1. Si: the Si(001) surface with 4 O and 1 H added, structure 8cf40d: r²SCAN energy change from the start -0.19 eV